First-principles data

When FePd3Pt4 (I4/mmm) is calculated with r²SCAN, the unscreened plasma energy of free electrons is 5.42 eV, the least unscreened plasma energy over polarisations is 4.23 eV, the plasmonic quality −ε1/ε2 at 633 nm is 0.71, the sunlight absorbed by an opaque piece is 25 %, the daylight through a 10 nm film is 17 % and the width of hyperbolic range is 0.00 eV.